{"formula": "NaScP2S6", "sg": "Fdd2", "xc": "HSE", "calculated Eg^dir [eV]": 3.81, "calculated Eg^SOC [eV]": 3.76}
{"formula": "BiCdO2F", "sg": "P21/m", "xc": "HSE", "calculated Eg^dir [eV]": 3.96, "calculated Eg^SOC [eV]": 3.78, "calculated smallest direct gap including spin–orbit coupling (SOC) [eV]": 3.84}